α-cristobalite SiO2(101) slab with single (Q3) silanols at a coverage of 4.9 nm⁻², Cl atom (in AlCl2; bonded to Al; accepting an H bond from O; one of 2 alike) of the adsorbed product of the step O-H* + AlCl3 → O-AlCl2* + HCl, areal coverage of 0.61 per square nanometer
functional: PBEsol ΔSCF on r2SCAN+rVV10 geometries
remark: not checked against measurements; the product may have lower forms
Cl 2p3/2 XPS chemical shift referenced to the Cl atom bonded to Al in the free AlCl3 molecule: -1.30 eV